When the (112) surface of AlVO4 (I-4) (on: cation) is calculated with r²SCAN+U, the adsorption energy of H₂O at a cation site is -1.88 eV, the adsorption energy of NH₃ at a cation site is -2.10 eV and the adsorption energy difference (H₂O minus NH₃) at a metal or metalloid cation site is 0.23 eV.